DFT results

Within PET-OMat-S (machine-learned potential), In substituting for Sn (8-fold site) in Sn2Ge2SeTe3 (Pm) (1 in 8) (remark: doubtful: it includes the strain energy of another functional's geometry) is found to have a substitution energy E_sub of 0.21 eV.
A Sn-on-Sb substitution (Sn_Sb) in ordered AlP0.5Sb0.5 (R3m) (1 out of 7) was studied in MACE-MPA-0 (machine-learned potential), where its substitution energy E_sub equals 0.73 eV.
A S-on-N substitution (S_N) in In4NPAs2 (P1) (1 out of 4) was studied in MACE-MPA-0 (machine-learned potential), where its substitution energy E_sub equals -1.89 eV.
Within MACE-MPA-0 (machine-learned potential), a Zn-on-Mn substitution (Zn_Mn) (site 3 of 3) in AuMn3La2Si4 (C222) (1 out of 9) is found to have a substitution energy E_sub of 0.25 eV.
In substituting for Si in GeSiC2 (R3m) (1 in 7) was studied in SCAN (remark: doubtful: it includes the strain energy of another functional's geometry), where its substitution energy E_sub equals 2.00 eV.
Within PET-OMat-S (machine-learned potential), a Pb-on-Al substitution (Pb_Al) (next to 6 Al and 6 Ti) in r-Al2Ti (1 out of 16) is found to have a substitution energy E_sub of 1.74 eV.
A W-on-Zr substitution (W_Zr) in MgZn2-type Os2Zr (1 out of 12) was studied in PET-OMat-S (machine-learned potential), where its substitution energy E_sub equals 2.25 eV.
Within PBEsol, Al substituting for Zn (site 2 of 5) in ZnS (Cm) (1 in 15) is found to have a substitution energy E_sub of 1.14 eV.
Cs substituting for K in K2SnCl6 (P21/c) (1 in 8) was studied in SevenNet-0 (machine-learned potential), where its substitution energy E_sub equals -0.12 eV.
Within optB88-vdW, a Bi-on-Se substitution (Bi_Se) in TaSe2 (P6_3/mmc) (1 out of 16) (remark: doubtful: it includes the strain energy of another functional's geometry) is found to have a substitution energy E_sub of 2.07 eV.
Within PET-MAD-S 1.6 (machine-learned potential), a H-on-C substitution (H_C) in CSi7 (R3m) (1 out of 4) is found to have a substitution energy E_sub of -0.56 eV.
Within SevenNet-l3i5 (machine-learned potential), an O-on-C substitution (O_C) in InHf2C MAX phase (P6_3/mmc) (1 out of 8) is found to have a substitution energy E_sub of -2.05 eV.
Fe substituting for Ga (site 1 of 3) in InGa3Te4 (P3m1) (1 in 12) was studied in PBE+D3(BJ), where its substitution energy E_sub equals 1.60 eV.
Within PBEsol, a Si-on-Ga substitution (Si_Ga) in ordered CuGa0.5Al0.5O2 (P-3m1) (1 out of 4) is found to have a substitution energy E_sub of -0.48 eV.
Within PBE, Pb substituting for Sb (site 2 of 2) in a sheet of Sb4S3Te3 (1 in 8) (remark: doubtful) is found to have a substitution energy E_sub of -0.11 eV.
An In-on-Zn substitution (In_Zn) in SnZnAs2 (P-4m2) (1 out of 8) was studied in PBE, where its substitution energy E_sub equals 0.37 eV.
Within MACE-MPA-0 (machine-learned potential), an O-on-N substitution (O_N) (site 2 of 2) in Ti4CN3 (P4/mmm) (1 out of 12) is found to have a substitution energy E_sub of -1.69 eV.
In substituting for Cd (site 1 of 4) in Cd6SSe5 (R3) (1 in 12) was studied in PBEsol, where its substitution energy E_sub equals 0.86 eV.
A Mg-on-In substitution (Mg_In) (site 3 of 3) in AlGa2In3Sb6 (P3m1) (1 out of 9) was studied in PBEsol, where its substitution energy E_sub equals 0.01 eV.
Within PET-MAD-S 1.6 (machine-learned potential), an In-on-Al substitution (In_Al) (site 1 of 4) in ordered Ga0.2Al0.8P (Cm) (1 out of 12) is found to have a substitution energy E_sub of 0.85 eV.
Within MACE-MPA-0 (machine-learned potential), Al substituting for Ge in Ge3Si3N8 (R3) (1 in 6) is found to have a substitution energy E_sub of -1.95 eV.
Within r²SCAN, S substituting for P in Li2Zn2PAs (R3m) (under +1.2% of biaxial strain in the (0001) plane ({111} on the underlying cubic axes), 1 in 4) (remark: doubtful: it includes the strain energy of another functional's geometry) is found to have a substitution energy E_sub of 0.24 eV.
Within r²SCAN, Ga substituting for Ni in PtNiAl3 (P3m1) (1 in 6) (remark: doubtful) is found to have a substitution energy E_sub of 1.65 eV.
Within PET-OMat-S (machine-learned potential), a La-on-Sc substitution (La_Sc) in BiScO3 (R3c) (1 out of 6) is found to have a substitution energy E_sub of 1.00 eV.
A Bi-on-Ge substitution (Bi_Ge) in BeGeAs2 (R3m) (1 out of 7) was studied in PET-MAD-S 1.6 (machine-learned potential), where its substitution energy E_sub equals 1.47 eV.
Zr substituting for Sc (site 2 of 2) in Sc6CdIn (P-6m2) (1 in 18) was studied in PET-OMAD-S (machine-learned potential), where its substitution energy E_sub equals 0.18 eV.
A Se-on-P substitution (Se_P) (site 2 of 2) in ordered AlP0.75As0.25 (P-4m2) (1-in-12 doping, with +1.5% equibiaxial strain parallel to (001)) was studied in PBE, where its substitution energy E_sub equals 0.59 eV.
An As-on-S substitution (As_S) in galena (PbS) (Fm-3m) (1 out of 16) was studied in SevenNet-0 (machine-learned potential), where its substitution energy E_sub equals 1.24 eV.
Ge substituting for Bi (next to 2 La, 7 Li and 1 Y) in Li6LaYBi4 (P2/m) (1 in 8) was studied in SevenNet-l3i5 (machine-learned potential), where its substitution energy E_sub equals 0.48 eV.
An In-on-Sn substitution (In_Sn) in SnSi2 (I-4m2) (1 out of 10) was studied in PBEsol, where its substitution energy E_sub equals 0.64 eV.
An Al-on-Sn substitution (Al_Sn) in SnCdAs2 (R-3m) (1 out of 7) was studied in MACE-MPA-0 (machine-learned potential), where its substitution energy E_sub equals -0.29 eV.
A Hf-on-Ta substitution (Hf_Ta) in Ru2WNb2Ta (P4mm) (1 out of 4) was studied in SCAN (remark: doubtful: it includes the strain energy of another functional's geometry), where its substitution energy E_sub equals -0.50 eV.